Simulation summary

1. Mn3W2Br12 (space group C2/m): r²SCAN+U+rVV10 volumetric mass density 4.97 g/cm³, energy relative to the most stable decomposition products 26 meV atom⁻¹
2. Ag2RuO2(AsO4) (space group P-1): r2SCAN atomic volume 13.3 Å3/atom
3. MnHAsO3 (space group P21): r²SCANh r2SCANh band gap 4.43 eV, minimum direct gap minus fundamental gap from r2SCANh 0.19 eV
4. cubic VF3 (space group Im-3): r2SCAN volumetric mass density 3.45 g/cm³, energy relative to the most stable decomposition products 12 meV atom⁻¹, atomisation energy per atom 5.10 eV per atom; vs expt.: VF3 (R-3c): density = 3.363 g/cm³ (292 K), cohesive energy = 5.09 eV per atom (heats of formation)
5. orthorhombic MoZrSb (space group Pnma): r2SCAN calculated E_gap 0.00 eV
6. Bi3ThO4F5 (space group P21/m): r2SCAN ΔEf -2.66 eV per atom
7. triclinic CaSrSi2N4 (space group P-1): r2SCAN ΔEf -1.40 eV per atom
8. orthorhombic RhBC4N4 (space group Amm2): r2SCAN calculated minimum direct energy gap 2.29 eV
9. monoclinic TiAlCsO4 (space group C2/m): PBEsol calculated minimum direct energy gap 4.18 eV
10. Rb2V2O5 (space group C2/m): r²SCAN+rVV10 K0 68 GPa
11. monoclinic Ca2C3 (space group P2_1/c): HSE06 calculated E_gap 1.91 eV
12. cubic NaK7Si8 (space group Pa-3): r2SCAN net spin moment 0.00 Bohr magnetons per atom